With rVV10, we obtain for a sheet of FeTa2S6 in C2/m (2 layers) a density of states within about 0.2 eV of the Fermi level of 0.320 states/eV per atom, a spin polarisation near the Fermi level of -51.69 % and a largest spin moment on one atom of 2.128 μB.
With DFT (LDA), we obtain for the neutral Ca vacancy in Ca2Pd3AgSb4 in P-4m2, tetragonal (30 atoms/cell) a density of states within about 0.4 eV of the Fermi level of 0.456 states/eV per atom.
With r²SCAN+rVV10, we obtain for Co-site Cu in Co4B6O13 in I-43m, cubic (1 out of 8) (remark: not the ground state) a substitution energy of 1.31 eV.
With hybrid DFT (HSE06), we obtain for Pt4Au in I4/m a density of states within about 0.2 eV of the Fermi level of 0.849 states/eV per atom.
Calculations on Y6Ag4AlGa in C2/m, monoclinic with DFT (LDA) yield a density of states within about 0.4 eV of the Fermi level of 0.884 states/eV per atom.
Calculations on a two-dimensional crystal of MoVTe4 in Cm, monoclinic (2-layer-thick film) with rVV10 (remark: doubtful) yield a work function of 4.93 eV.
With DFT (r2SCAN), we obtain for a neutral Mg self-interstitial in CaMg2S3 in P-3m1, trigonal (24 atoms/cell) (remark: doubtful: the result may have an error that comes from the set-up or the analysis) a largest shift of a host atom of 1.546 Å.
Calculations on AlAsO4 in P2_1, monoclinic with HISS yield a calculated band gap of 7.41 eV.